Formula	Symmetry	experiment	Functional	Electronic DOS in a window of about ±0.2 eV centered on the Fermi energy [states/eV per atom]	Maximum local spin moment [μ_B]	Maximum absolute site-resolved orbital moment m_orb [μ_B]
USb	Pm-3m, cubic	USb (Fm-3m): ordered moment = 2.82 μB (for U, antiferromagnetic)	PBEsol+SOC	2.479	2.208	2.101